Simulation summary

- the reaction Ta(NH)F2* → TaF2* + NH* on N-terminated ε-TaN(10-11): harmonic transition-state theory on RPBE//rev-vdW-DF2 (remark: the saddle has no imaginary mode on a rigid slab) lg(k_fwd/s⁻¹) at 200 °C 4.6, lg(k_fwd/s⁻¹) at 300 °C 6.0, lg(k_fwd/s⁻¹) at 400 °C 7.0, log10 of the backward rate constant in site⁻¹ s⁻¹ at 300 °C and unit coverages 7.5
- reaction tmeda* → CH3N(CH2)CH2CH2N(CH3)CH3* + H* on Al/Ni-terminated NiAl(110), tmeda: tetramethylethylenediamine: harmonic transition-state theory on RPBE//rev-vdW-DF2 (remark: the reactant is unbound in this method, so this means little) lg(k_fwd/s⁻¹) at 200 °C -1.2, lg(k_fwd/s⁻¹) at 300 °C 1.2, lg(k_fwd/s⁻¹) at 400 °C 3.0
- RhSi (space group Pnma), interstitial H atom: RPBE + defect scattering theory (remark: not checked against measurements; only the initial slope, as a whole at.% may add far less; may not be converged with the cell's size) direction-averaged residual resistivity per atomic percent in the dilute limit 27.4 μΩ cm per at.%
- wurtzite GaN with As on 8.33% of the anion sites, stress-free, Ga48N44As4 cell: DFT (LDA) (remark: not checked against measurements) electromechanical coupling coefficient k_t² 1.5 %
- tetragonal BaO3Ti (space group P4mm), substitutional Ru on the Ti site: DFT-HSE06 (remark: the perfect host is probably unstable at 0 K; less sure for a partly filled d or f shell; the host's gap is unsure) (-/2-) defect level above the top of the valence band 2.38 eV, (-/2-) defect level below the bottom of the conduction band 0.99 eV
- non-crystalline Si3N4 with 4.3 surface NH2 and 4.3 surface NH per square nanometer, bis(cyclopentadienyl)ruthenium adsorbed on a full inhibitor layer of acetic acid (bound by AcOH + NH2* → C2H3O2* + NH3; 4.3 per nm²), surface cell area 1.16 nm²: transition-state theory on r²SCAN+rVV10 (remark: not checked against measurements; one patch of a glass that a learned potential made; the slab has a lower form; with estimated vibrations) Arrhenius parameter Ea of molecular desorption at 250 °C 0.65 eV, log₁₀ of the Arrhenius prefactor for desorption of the intact molecule, in s⁻¹, at 250 °C 16.3, decadic logarithm of the molecular desorption rate constant in s⁻¹ at 150 °C 8.5, decadic logarithm of the molecular desorption rate constant in s⁻¹ at 250 °C 10.0, decadic logarithm of the molecular desorption rate constant in s⁻¹ at 350 °C 11.0
- Ti(NH2)(HF)F(a) → Ti(NH2)F(a) + HF(a), TiN(100), N/Ti termination: harmonic transition-state theory on RPBE//rev-vdW-DF2 (remark: freeing the products takes more than this barrier; a reactant or product has no intact minimum) lg(k_fwd/s⁻¹) at 200 °C 12.2, lg(k_fwd/s⁻¹) at 300 °C 12.3, lg(k_fwd/s⁻¹) at 400 °C 12.4
- oxidative attack of H2O2 on the Al–Sb bond of the Al(OH)2(H2O)–SbH2 cluster model of AlSb in water, multistep oxidation in 1 M etchant with 3 extra explicit solvent waters: ωB97M-V/SMD//B3LYP-D4 (remark: this method missed its lab check; includes the metal's uptake of water; the metal may hold too few waters) product-complex free energy at 25 °C, referenced to the free reactants -434.2 kJ/mol
- indium zinc oxide (amorphous, 1 In per 3 Zn), In atom (bonded to 5 O; to 6 O without the defect; 2.62 Å from the defect) at an O vacancy (charge 0; the missing O was bonded to 2 In and 2 Zn; nearest metals Zn at 1.6 Å, In at 2.0 Å, Zn at 2.2 Å, In at 2.6 Å and Zn at 2.7 Å): DFT-r2SCAN (remark: such values missed their lab check, which had only other elements; a learned potential made the glass; it may ionize in a larger cell) C_Q(¹¹⁵In) 316 MHz, quadrupole asymmetry parameter η 0.16
- thermal ALD of Mo3Si on Si-terminated Mo3Si(110) using MoI4, SiCl4 and H2 in sequence, doses: 10 Pa for 2 s then 100 Pa for 10 s then 100 Pa for 10 s, with 5 s purges: a mean-field microkinetic model on r²SCAN+rVV10//rev-vdW-DF2 (worse than guessing on published processes) (remark: this model missed its lab check; growth from the precursor alone may be false) lowest deposition temperature within the ALD window, scanned from 50 to 400 °C 200 °C, highest temperature of the ALD window, scanned from 50 to 400 °C 200 °C
- a-SiO2 (4.1 OH/nm²), reaction O-H* + Ru(EtCp)2 → O-Ru(EtCp)* + EtCpH (Ru(EtCp)2 = bis(ethylcyclopentadienyl)ruthenium) at a full inhibitor layer of methanesulfonic acid (bound by MeSO3H + OH* → CH3SO3* + H2O; 3.4 per nm²), surface cell area 1.45 nm²: optB88-vdW//r²SCAN+rVV10 (remark: not checked against measurements; one patch of a glass that a learned potential made; the slab has a lower form) reaction energy from the separated reactants to the separated products 1.41 eV
- gas-phase negative ion formation via e⁻ + MoClI → MoCl + I⁻: PBE0-D3(BJ)//ωB97X-D3(BJ) (remark: not checked against measurements) thermochemical threshold Eth(0 K) -0.31 eV